DFT results

With r2SCAN+rVV10 on rescaled r2SCAN geometries, we obtain for migration of the S interstitial in titanium monoaluminide (TiAl) (space group P4/mmm, No. 123) (remark: not checked against measurements; run without spin, though r2SCAN would give the crystal moments) a migration energy for three-dimensional diffusion excluding zero-point energy of 2.00 eV and an activation energy for three-dimensional migration including r2SCAN zero-point energy of 1.97 eV.

Calculations on migration of the S interstitial in scandium trialuminide (Al3Sc) (space group Pm-3m, No. 221) with PBEsol on rescaled r2SCAN geometries (remark: not checked against measurements) yield a migration energy for three-dimensional diffusion excluding zero-point energy of 0.71 eV and an activation energy for three-dimensional migration including r2SCAN zero-point energy of 0.72 eV.